{"compound": "amorphous Ga-Zn oxide (Ga:Zn = 1:2)", "system": "Ga atom (bonded to 4 O at 1.82 to 1.92 Å), defect-free, quenched sample 1", "method": "LAK on r²SCAN geometries", "remark": "such values missed their lab check; a learned potential made the glass", "⁷¹Ga quadrupole coupling constant (C_Q) [MHz]": 15.9}
{"compound": "amorphous mixed oxide of indium, gallium and zinc in the atomic proportions 2:1:3", "system": "Ga atom (bonded to 5 O at 1.82 to 2.10 Å), quenched, defect-free, sample ID 1", "method": "r²SCAN with semicore states", "remark": "such values missed their lab check; a learned potential made the glass", "⁷¹Ga quadrupole coupling constant (C_Q) [MHz]": 19.6}
{"compound": "amorphous mixed oxide of indium, gallium and zinc in the atomic proportions 1:2:1", "system": "Ga atom (neighbours O at 1.81, 1.86 and 1.88 Å; H at 1.58 Å; nearest metal In at 3.04 Å; 1.58 Å from the defect) at an O vacancy holding one H (charge -1; as H on metal; the missing O was bonded to 1 In and 2 Ga; nearest metals Ga at 1.9 Å, In at 2.5 Å, Ga at 2.7 Å, In at 3.0 Å and In at 3.6 Å)", "method": "DFT (r2SCAN)", "remark": "such values missed their lab check; a learned potential made the glass; metals trap two of the electrons, and in HSE06 such forms are almost never as stable as charge +1; includes a lasting rearrangement of the glass", "⁷¹Ga quadrupole coupling constant (C_Q) [MHz]": 23.1, "asymmetry parameter of the nuclear quadrupole interaction": 0.57}
{"compound": "amorphous In-Ga oxide (In:Ga = 1:5)", "system": "Ga atom (neighbours O at 1.89, 1.90, 1.93 and 2.20 Å; H at 1.55 Å; nearest metal Ga at 2.69 Å; 1.55 Å from the defect) at an O vacancy holding one H (charge -1; as H on metal; the missing O was bonded to 3 Ga; nearest metals Ga at 2.1 Å, Ga at 2.2 Å, Ga at 2.3 Å, Ga at 3.1 Å and Ga at 3.7 Å)", "method": "DFT (r2SCAN)", "remark": "such values missed their lab check; a learned potential made the glass; metals trap two of the electrons, and in HSE06 such forms are almost never as stable as charge +1; includes a lasting rearrangement of the glass", "⁷¹Ga quadrupole coupling constant (C_Q) [MHz]": -30.7, "asymmetry parameter of the nuclear quadrupole interaction": 0.52}